Simulation summary

Calculations on MnInNO (space group Pmc21) with DFT-PBEsol (remark: not the ground state) yield a lowest optical phonon frequency at Γ (imaginary shown as negative) of 64.24 cm-1.
Calculations on C1 Ru3 Ti1 (space group Pm3̄m) with SOGGA (remark: without LO-TO splitting) yield a highest Γ-point phonon frequency of 621 cm-1.
Calculations on Al2 Ir5 La1 (space group I4/mmm) (in the unit cell of LaPt₅Al₂) with DFT-r2SCAN (remark: without LO-TO splitting) yield a highest Γ-point phonon frequency of 337 cm-1.
Calculations on Mg1 S2 (space group Pa3̄) (under biaxial strain of +1% in the (001) plane) with GW (G0W0@r2SCAN) yield a computed lowest direct band-gap energy E_dir of 4.475 eV.